At the r²SCAN level, α-mercurous molybdate in C2/c shows a formation energy per atom of -1.39 eV per atom.
At the GGA-PBE level, rhombohedral TiRbSe2 in R-3m shows a formation energy per atom of -1.15 eV per atom.
According to r²SCAN, V5O4(PO4)2 in P-1 has a formation energy per atom of -2.53 eV per atom.
At the r²SCAN+U level, tetragonal CrFeRbF6 in I-4m2 shows a formation energy per atom of -2.89 eV per atom.
According to r²SCAN, tetragonal Ir2Rh2Co in P4/nmm has a formation energy per atom of 0.02 eV per atom.
At the GGA-PBE level, full-Heusler SnCo2Sc shows a formation energy per atom of -0.39 eV per atom.
At the r²SCAN level, ZnSiF6 in R-3 shows a formation energy per atom of -3.12 eV per atom.
According to r²SCAN+rVV10, RbPdTe in P4/nmm has a formation energy per atom of -0.62 eV per atom.
According to r²SCAN, Cu2Mg3Ni2O8 in P-1 has a formation energy per atom of -1.74 eV per atom.
At the r²SCAN+U+rVV10 level, monoclinic VMnNaBr6 in C2 shows a formation energy per atom of -1.27 eV per atom.
According to r²SCAN+U+rVV10, monoclinic TiMgSeCl3 in P2_1/m has a formation energy per atom of -1.83 eV per atom.
According to r²SCAN, tetragonal W2La3N6 in I4/mmm has a formation energy per atom of -1.30 eV per atom.
According to GGA-PBE, cubic Al2EuCeO6 in Fm-3m has a formation energy per atom of -3.10 eV per atom.
At the r²SCAN level, PmPd2Bi in Fm-3m shows a formation energy per atom of -0.76 eV per atom.
According to r²SCAN, rhombohedral Sn2Rh4MgLu in R-3m has a formation energy per atom of -0.75 eV per atom.
At the r²SCAN+rVV10 level, tetragonal Cu3MnCaGe3 in P4/nmm shows a formation energy per atom of -0.28 eV per atom.